Within derived from HSE06, and from the study of doping limits (r²SCAN, against HSE06's band edges), tetragonal SnBeP2 (No. 122) is found to have a Fermi energy range ΔEF between the two doping limits of 1.80 eV. orthorhombic MgCu2SiS4 (No. 31) was studied in derived from HSE06, and from the study of doping limits (r²SCAN, against HSE06's band edges), where its Fermi energy range ΔEF between the two doping limits equals 0.94 eV.